Calculated properties

Sr2GeO4 (space group Fddd), (010) surface, 10.4 Å film / hybrid DFT (HSE06) / electron affinity χ: 2.01 eV